Simulation summary

Q: What does revTPSS give for Sr3AsSb (Pm-3m) (at 0.5 GPa)?
A: The V/N is 38.9 Å³/atom.

Q: What does LAK give for yttrium oxyselenide (P-3m1, trigonal) (-1% axial strain in the [0001] direction)?
A: The conduction-band effective mass is 0.68 m0.

Q: What does PBE+D3(BJ) give for TiSnTe4 (P-3m1, trigonal)?
A: The density is 6.710 g/cm3, the average distance from each atom to its closest neighbor is 2.864 Å, the unit cell dimension a is 3.890 Å, the unit-cell parameter c is 25.57 Å and the ⟨d⟩ from the Ti site to its 6 NNs is 2.784 Å.

Q: What does GLLB-SC give for ordered MoSe1.5Te0.5 (P3m1, trigonal) (+1.2% biaxial strain parallel to (0001))?
A: The directionally averaged hole effective mass (harmonic mean) is 1.059 m0.

As measured, SiO2 (amorphous) has an electron mass of 0.5 m_e (film, tunnelling effective mass, thermally grown thin oxide, Fowler-Nordheim tunnelling).
Task: estimate the PBE+D3(BJ) result for β-cristobalite silicon dioxide (Fd-3m, cubic) ([001] axis strained by +2.4%, remaining dimensions unchanged).
Answer: conduction-band effective mass 0.87 m0

Task: estimate the revTPSS result for TaSnS2 (P6_3/mmc, hexagonal) (+2% biaxial strain parallel to (0001)).
Answer: D(E) averaged from about 0.2 eV below to about 0.2 eV above EF 0.304 states/eV per atom

Task: estimate the SCAN result for Zr3C2 (P63/mmc).
Answer: D(E) averaged from about 0.2 eV below to about 0.2 eV above EF 0.232 states/eV per atom

Task: estimate the MACE-MPA-0 (machine-learned potential) result for TiNbRu2 (P4/mmm, tetragonal).
Answer: V/N 15.3 Å³/atom